HSE06 + spin-orbit coupling gives the junction between In₀.₈₇₅Al₀.₁₂₅P₀.₇₅Sb₀.₂₅ and InAs, coherently strained to (110)-oriented InAs a ΔEc (InAs relative to In₀.₈₇₅Al₀.₁₂₅P₀.₇₅Sb₀.₂₅) of -0.452 eV, a ΔEv (In₀.₈₇₅Al₀.₁₂₅P₀.₇₅Sb₀.₂₅ relative to InAs) of 0.0334 eV, a calculated band gap of In₀.₈₇₅Al₀.₁₂₅P₀.₇₅Sb₀.₂₅ of 0.718 eV and a calculated band gap of InAs of 0.300 eV.
HSE06 + spin-orbit coupling gives InAs/Al0.3125Ga0.6875As0.0625Sb0.9375 on InAs(110) a ΔEc (Al₀.₃₁₂₅Ga₀.₆₈₇₅As₀.₀₆₂₅Sb₀.₉₃₇₅ relative to InAs) of 1.15 eV, a ΔEv (InAs relative to Al₀.₃₁₂₅Ga₀.₆₈₇₅As₀.₀₆₂₅Sb₀.₉₃₇₅) of -0.466 eV, a calculated band gap of InAs of 0.300 eV and a calculated band gap of Al₀.₃₁₂₅Ga₀.₆₈₇₅As₀.₀₆₂₅Sb₀.₉₃₇₅ of 0.979 eV.
HSE06 + spin-orbit coupling gives the junction between Al₀.₄₃₇₅Ga₀.₅₆₂₅N and In₀.₁₂₅Al₀.₈₇₅N, coherently strained to (0001)-oriented GaN a ΔEc (In₀.₁₂₅Al₀.₈₇₅N relative to Al₀.₄₃₇₅Ga₀.₅₆₂₅N) of 0.136 eV, a calculated band gap of Al₀.₄₃₇₅Ga₀.₅₆₂₅N of 4.00 eV and a calculated band gap of In₀.₁₂₅Al₀.₈₇₅N of 4.34 eV.
HSE06 + spin-orbit coupling predicts that the junction between In₀.₁₈₇₅Al₀.₈₁₂₅Sb and Al₀.₈₇₅Ga₀.₁₂₅Sb, coherently strained to (001)-oriented InAs₀.₆₈₇₅Sb₀.₃₁₂₅ has a ΔEc (Al₀.₈₇₅Ga₀.₁₂₅Sb relative to In₀.₁₈₇₅Al₀.₈₁₂₅Sb) of -0.141 eV, a ΔEv (In₀.₁₈₇₅Al₀.₈₁₂₅Sb relative to Al₀.₈₇₅Ga₀.₁₂₅Sb) of 0.00176 eV, a calculated band gap of In₀.₁₈₇₅Al₀.₈₁₂₅Sb of 1.49 eV and a calculated band gap of Al₀.₈₇₅Ga₀.₁₂₅Sb of 1.35 eV.
HSE06 + spin-orbit coupling gives InP/In0.875Ga0.125As0.3125P0.6875 on InP(110) a ΔEc (In₀.₈₇₅Ga₀.₁₂₅As₀.₃₁₂₅P₀.₆₈₇₅ relative to InP) of -0.132 eV, a ΔEv (InP relative to In₀.₈₇₅Ga₀.₁₂₅As₀.₃₁₂₅P₀.₆₈₇₅) of -0.184 eV, a calculated band gap of InP of 1.38 eV and a calculated band gap of In₀.₈₇₅Ga₀.₁₂₅As₀.₃₁₂₅P₀.₆₈₇₅ of 1.07 eV.
HSE06 + spin-orbit coupling gives the junction between Hg₀.₁₂₅Zn₀.₄₃₇₅Cd₀.₄₃₇₅S₀.₄₃₇₅Te₀.₅₆₂₅ and MgS₀.₂₅Se₀.₄₃₇₅Te₀.₃₁₂₅, coherently strained to (001)-oriented ZnTe a ΔEc (MgS₀.₂₅Se₀.₄₃₇₅Te₀.₃₁₂₅ relative to Hg₀.₁₂₅Zn₀.₄₃₇₅Cd₀.₄₃₇₅S₀.₄₃₇₅Te₀.₅₆₂₅) of 0.814 eV, a ΔEv (Hg₀.₁₂₅Zn₀.₄₃₇₅Cd₀.₄₃₇₅S₀.₄₃₇₅Te₀.₅₆₂₅ relative to MgS₀.₂₅Se₀.₄₃₇₅Te₀.₃₁₂₅) of 0.741 eV, a calculated band gap of Hg₀.₁₂₅Zn₀.₄₃₇₅Cd₀.₄₃₇₅S₀.₄₃₇₅Te₀.₅₆₂₅ of 1.24 eV and a calculated band gap of MgS₀.₂₅Se₀.₄₃₇₅Te₀.₃₁₂₅ of 2.80 eV.
HSE06 + spin-orbit coupling predicts that the junction between Si₀.₉₆₈₇₅Ge₀.₀₃₁₂₅ and Ge, coherently strained to (110)-oriented Si₀.₉₆₈₇₅Ge₀.₀₃₁₂₅ has a ΔEc (Ge relative to Si₀.₉₆₈₇₅Ge₀.₀₃₁₂₅) of 0.156 eV, a ΔEv (Si₀.₉₆₈₇₅Ge₀.₀₃₁₂₅ relative to Ge) of -1.06 eV, a calculated band gap of Si₀.₉₆₈₇₅Ge₀.₀₃₁₂₅ of 1.11 eV and a calculated band gap of Ge of 0.209 eV.
HSE06 + spin-orbit coupling predicts that the junction between GaSb and Zn₀.₇₅Cd₀.₂₅Te, coherently strained to (110)-oriented GaSb (remark: this method failed a lab check: barrier for electrons) has a ΔEc (Zn₀.₇₅Cd₀.₂₅Te relative to GaSb) of 0.444 eV.
HSE06 + spin-orbit coupling predicts that the junction between Si₀.₄₆₈₇₅Ge₀.₅₃₁₂₅ and Si₀.₆₈₇₅Ge₀.₃₁₂₅, coherently strained to (001)-oriented Si₀.₈₁₂₅Ge₀.₁₈₇₅ has a ΔEc (Si₀.₆₈₇₅Ge₀.₃₁₂₅ relative to Si₀.₄₆₈₇₅Ge₀.₅₃₁₂₅) of -0.0867 eV, a ΔEv (Si₀.₄₆₈₇₅Ge₀.₅₃₁₂₅ relative to Si₀.₆₈₇₅Ge₀.₃₁₂₅) of 0.224 eV, a calculated band gap of Si₀.₄₆₈₇₅Ge₀.₅₃₁₂₅ of 0.850 eV and a calculated band gap of Si₀.₆₈₇₅Ge₀.₃₁₂₅ of 0.987 eV.
HSE06 + spin-orbit coupling gives the junction between MgS₀.₅₆₂₅Se₀.₄₃₇₅ and Cd₀.₁₂₅Mg₀.₈₇₅Se, coherently strained to (110)-oriented InP a ΔEc (Cd₀.₁₂₅Mg₀.₈₇₅Se relative to MgS₀.₅₆₂₅Se₀.₄₃₇₅) of -0.177 eV, a ΔEv (MgS₀.₅₆₂₅Se₀.₄₃₇₅ relative to Cd₀.₁₂₅Mg₀.₈₇₅Se) of -0.334 eV, a calculated band gap of MgS₀.₅₆₂₅Se₀.₄₃₇₅ of 3.67 eV and a calculated band gap of Cd₀.₁₂₅Mg₀.₈₇₅Se of 3.16 eV.
HSE06 + spin-orbit coupling gives the junction between GaAs₀.₉₃₇₅Sb₀.₀₆₂₅ and Si₀.₁₂₅Ge₀.₈₇₅, coherently strained to (110)-oriented Ge (remark: this method failed a lab check: barrier for electrons) a ΔEc (Si₀.₁₂₅Ge₀.₈₇₅ relative to GaAs₀.₉₃₇₅Sb₀.₀₆₂₅) of 0.00223 eV.
HSE06 + spin-orbit coupling gives the junction between GaAs₀.₄₃₇₅Sb₀.₅₆₂₅ and GaSb, coherently strained to (001)-oriented GaAs₀.₂₅Sb₀.₇₅ a ΔEc (GaSb relative to GaAs₀.₄₃₇₅Sb₀.₅₆₂₅) of 0.433 eV, a ΔEv (GaAs₀.₄₃₇₅Sb₀.₅₆₂₅ relative to GaSb) of -0.256 eV, a calculated band gap of GaAs₀.₄₃₇₅Sb₀.₅₆₂₅ of 0.502 eV and a calculated band gap of GaSb of 0.679 eV.
HSE06 + spin-orbit coupling gives the junction between GaAs and AlP₀.₆₂₅Sb₀.₃₇₅, coherently strained to (001)-oriented GaAs a ΔEc (AlP₀.₆₂₅Sb₀.₃₇₅ relative to GaAs) of -0.0438 eV, a ΔEv (GaAs relative to AlP₀.₆₂₅Sb₀.₃₇₅) of 0.0374 eV, a calculated band gap of GaAs of 1.30 eV and a calculated band gap of AlP₀.₆₂₅Sb₀.₃₇₅ of 1.30 eV.
HSE06 + spin-orbit coupling gives the junction between Al₀.₃₁₂₅Ga₀.₆₈₇₅As₀.₆₈₇₅Sb₀.₃₁₂₅ and Al₀.₆₈₇₅Ga₀.₃₁₂₅As₀.₄₃₇₅Sb₀.₅₆₂₅, coherently strained to (001)-oriented GaAs₀.₄₃₇₅Sb₀.₅₆₂₅ a ΔEc (Al₀.₆₈₇₅Ga₀.₃₁₂₅As₀.₄₃₇₅Sb₀.₅₆₂₅ relative to Al₀.₃₁₂₅Ga₀.₆₈₇₅As₀.₆₈₇₅Sb₀.₃₁₂₅) of 0.440 eV, a ΔEv (Al₀.₃₁₂₅Ga₀.₆₈₇₅As₀.₆₈₇₅Sb₀.₃₁₂₅ relative to Al₀.₆₈₇₅Ga₀.₃₁₂₅As₀.₄₃₇₅Sb₀.₅₆₂₅) of 0.0647 eV, a calculated band gap of Al₀.₃₁₂₅Ga₀.₆₈₇₅As₀.₆₈₇₅Sb₀.₃₁₂₅ of 1.01 eV and a calculated band gap of Al₀.₆₈₇₅Ga₀.₃₁₂₅As₀.₄₃₇₅Sb₀.₅₆₂₅ of 1.51 eV.
HSE06 + spin-orbit coupling predicts that the junction between Zn₀.₅Cd₀.₅Se and Cd₀.₆₂₅Mg₀.₃₇₅S, coherently strained to (001)-oriented InP has a ΔEc (Cd₀.₆₂₅Mg₀.₃₇₅S relative to Zn₀.₅Cd₀.₅Se) of 0.234 eV, a ΔEv (Zn₀.₅Cd₀.₅Se relative to Cd₀.₆₂₅Mg₀.₃₇₅S) of 0.775 eV, a calculated band gap of Zn₀.₅Cd₀.₅Se of 1.75 eV and a calculated band gap of Cd₀.₆₂₅Mg₀.₃₇₅S of 2.76 eV.
HSE06 + spin-orbit coupling predicts that the junction between Al₀.₆₂₅Ga₀.₃₇₅As₀.₈₁₂₅P₀.₁₈₇₅ and Al₀.₂₅Ga₀.₇₅As₀.₃₇₅P₀.₆₂₅, coherently strained to (001)-oriented GaAs has a ΔEc (Al₀.₂₅Ga₀.₇₅As₀.₃₇₅P₀.₆₂₅ relative to Al₀.₆₂₅Ga₀.₃₇₅As₀.₈₁₂₅P₀.₁₈₇₅) of -0.0394 eV, a ΔEv (Al₀.₆₂₅Ga₀.₃₇₅As₀.₈₁₂₅P₀.₁₈₇₅ relative to Al₀.₂₅Ga₀.₇₅As₀.₃₇₅P₀.₆₂₅) of -0.107 eV, a calculated band gap of Al₀.₆₂₅Ga₀.₃₇₅As₀.₈₁₂₅P₀.₁₈₇₅ of 1.92 eV and a calculated band gap of Al₀.₂₅Ga₀.₇₅As₀.₃₇₅P₀.₆₂₅ of 1.78 eV.
HSE06 + spin-orbit coupling predicts that the junction between Mg₀.₁₈₇₅Zn₀.₈₁₂₅O and ZnO, coherently strained to (0001)-oriented Al₀.₂₅Ga₀.₇₅N has a ΔEc (ZnO relative to Mg₀.₁₈₇₅Zn₀.₈₁₂₅O) of -0.244 eV, a calculated band gap of Mg₀.₁₈₇₅Zn₀.₈₁₂₅O of 2.84 eV and a calculated band gap of ZnO of 2.45 eV.
a dielectric-dependent hybrid + spin-orbit coupling gives LaAl0.5Sc0.5O3/SrHf0.5Sn0.5O3 on Ba0.5Pb0.5Zr0.5Ge0.5O3(001) (remark: this method failed a lab check: barrier for electrons) a ΔEc (SrHf₀.₅Sn₀.₅O₃ relative to LaAl₀.₅Sc₀.₅O₃) of 0.00896 eV.
a dielectric-dependent hybrid + spin-orbit coupling gives the junction between β-In₀.₅Ga₁.₅O₃ and β-In₀.₂₅Ga₁.₇₅O₃, coherently strained to (010)-oriented β-In₀.₂₅Ga₁.₇₅O₃ a ΔEc (β-In₀.₂₅Ga₁.₇₅O₃ relative to β-In₀.₅Ga₁.₅O₃) of 0.231 eV, a calculated band gap of β-In₀.₅Ga₁.₅O₃ of 4.45 eV and a calculated band gap of β-In₀.₂₅Ga₁.₇₅O₃ of 4.75 eV.
HSE06 + spin-orbit coupling gives the junction between Cd₀.₂₅Mg₀.₇₅Se₀.₆₈₇₅Te₀.₃₁₂₅ and In₀.₁₈₇₅Al₀.₈₁₂₅As₀.₃₇₅Sb₀.₆₂₅, coherently strained to (110)-oriented GaSb (remark: this method failed a lab check: barrier for electrons) a ΔEc (In₀.₁₈₇₅Al₀.₈₁₂₅As₀.₃₇₅Sb₀.₆₂₅ relative to Cd₀.₂₅Mg₀.₇₅Se₀.₆₈₇₅Te₀.₃₁₂₅) of 0.367 eV.
HSE06 + spin-orbit coupling gives the junction between Al₀.₅₆₂₅Ga₀.₄₃₇₅P and In₀.₃₁₂₅Al₀.₅Ga₀.₁₈₇₅As₀.₂₅P₀.₇₅, coherently strained to (001)-oriented AlP a ΔEc (In₀.₃₁₂₅Al₀.₅Ga₀.₁₈₇₅As₀.₂₅P₀.₇₅ relative to Al₀.₅₆₂₅Ga₀.₄₃₇₅P) of -0.0124 eV, a ΔEv (Al₀.₅₆₂₅Ga₀.₄₃₇₅P relative to In₀.₃₁₂₅Al₀.₅Ga₀.₁₈₇₅As₀.₂₅P₀.₇₅) of -0.336 eV, a calculated band gap of Al₀.₅₆₂₅Ga₀.₄₃₇₅P of 2.21 eV and a calculated band gap of In₀.₃₁₂₅Al₀.₅Ga₀.₁₈₇₅As₀.₂₅P₀.₇₅ of 1.87 eV.
HSE06 + spin-orbit coupling gives the junction between AlAs and In₀.₄₃₇₅Al₀.₄₃₇₅Ga₀.₁₂₅P, coherently strained to (001)-oriented GaAs a ΔEc (In₀.₄₃₇₅Al₀.₄₃₇₅Ga₀.₁₂₅P relative to AlAs) of 0.00971 eV, a ΔEv (AlAs relative to In₀.₄₃₇₅Al₀.₄₃₇₅Ga₀.₁₂₅P) of 0.183 eV, a calculated band gap of AlAs of 1.97 eV and a calculated band gap of In₀.₄₃₇₅Al₀.₄₃₇₅Ga₀.₁₂₅P of 2.16 eV.
HSE06 + spin-orbit coupling predicts that the junction between Si₀.₈₇₅Sn₀.₁₂₅ and Si, coherently strained to (001)-oriented Si₀.₂₅Ge₀.₇₅ has a ΔEc (Si relative to Si₀.₈₇₅Sn₀.₁₂₅) of -0.284 eV, a ΔEv (Si₀.₈₇₅Sn₀.₁₂₅ relative to Si) of 0.143 eV, a calculated band gap of Si₀.₈₇₅Sn₀.₁₂₅ of 0.768 eV and a calculated band gap of Si of 0.627 eV.
HSE06 + spin-orbit coupling gives the junction between GaAs₀.₆₈₇₅P₀.₃₁₂₅ and Hg₀.₁₈₇₅Zn₀.₃₇₅Mg₀.₄₃₇₅S₀.₄₃₇₅Se₀.₅₆₂₅, coherently strained to (110)-oriented GaAs (remark: this method failed a lab check: barrier for electrons) a ΔEc (Hg₀.₁₈₇₅Zn₀.₃₇₅Mg₀.₄₃₇₅S₀.₄₃₇₅Se₀.₅₆₂₅ relative to GaAs₀.₆₈₇₅P₀.₃₁₂₅) of -0.254 eV.